Computed values

Calculations on a Cl atom (bonded to Mo; one of 2 alike) of intact adsorbed MoO2Cl2 on bare zinc-blende ZnS(110) (adsorption density 0.82 nm⁻²) with r2SCAN+rVV10 yield a Cl–Mo bond length of 2.31 angstrom and a perpendicular height above the outermost heavy atom of the adsorbate-free substrate of 3.0 angstrom.
With r2SCAN+rVV10, we obtain for a Cl atom (in ClMoO2; bonded to Mo) of the adsorbed product of the step MoO2Cl2 → MoO2Cl* + Cl* on clean Ag(111) surface (adsorption density 0.87 nm⁻²) (remark: the product may have lower forms) a Cl–Mo bond length of 2.25 angstrom and a perpendicular height above the outermost heavy atom of the adsorbate-free substrate of 3.7 angstrom.